DFT results

Crystal; Space group; Case; Functional; Remark; Cell spin magnetic moment [Bohr magnetons]; max. atomic spin moment m_s [Bohr magnetons]
tetragonal spinel manganese(II,III) oxide; -; tin at the manganese position (site 1 of 2), site fraction 1/12; PBE; -; 16.98; 4.482
calcium zirconate; P3m1; neutral zirconium-site vacancy, biaxial ε_∥ = +2%, (0001) plane in the ordered lattice's basis, cell size 30 atoms; vdW-DF; -; 2; 0.743
Li₇TaO₆; R3; nickel at the lithium position (site 3 of 3), 7.14% Ni-doped; RPBE+U; -; 1; 1.164
barium zirconate; I4/mcm; arsenic at the oxygen position (site 1 of 2), site fraction 1/18; PBE; doubtful; 0.112; 0.039
YAgO₂; P6₃/mmc; magnesium at the silver position, 1 in every 8, with +1.2% equibiaxial strain parallel to (0001) in the ordered crystal's frame; PBE; -; 0.939; 0.052
HfZrS₃Se; P3m1; antimony at the selenium position (next to 3 Hf), site fraction 1/6; PBE; doubtful: the moment doesn't fit the electron count, so bands are partly filled on this k-mesh; 0.638; 0.113
In3GaSe2S2; P3m1; As substituting for S (site 2 of 2), 1 in 8; PBE+D3(BJ); doubtful: the moment doesn't fit the electron count, so bands are partly filled on this k-mesh; 0.555; 0.062
BaNiSe₂; R3̄m; antimony at the selenium position, site fraction 1/16; PBEsol; doubtful: the moment doesn't fit the electron count, so bands are partly filled on this k-mesh; 3.531; 1.055